{"formula": "NO on θ-TaN(0001) with a full NH layer in place of the next N layer", "case": "undissociated, 1.12 molecules/nm²", "xc": "RPBE", "remark": "an idealized termination; a bond of the surface opens", "minimum N–N bond length, adsorbate to surface [Å]": 1.35}